Calculated properties

Crystal	Symmetry	Case	Functional	Result
Ba2MnSnO6	P-3m1	[0001] axis strained uniaxially by -1%	DFT-PBE	maximum site-projected spin moment 2.754 μB; strain energy per atom 1.134 meV/atom; σ (uniaxial, tension positive) -2.075 GPa
BaCl2 (barium dichloride)	P-62m	-	HSE06@PBE	computed E_gap 5.83 eV